optB88-vdW predicts that MgCdTi2N4 [Pc] (remark: doubtful: it includes the strain energy of another functional's geometry) has an enthalpy of mixing ΔH_mix from the Pna21 end members CdTiN2 and MgTiN2 of 14.71 meV per atom. HSE06 gives ordered Mg0.25Cd0.75TiN2 [P1] (remark: doubtful: the cell and its end members may not have kept one structure) an enthalpy of mixing ΔH_mix from the Pna21 end members CdTiN2 and MgTiN2 of 13.07 meV per atom.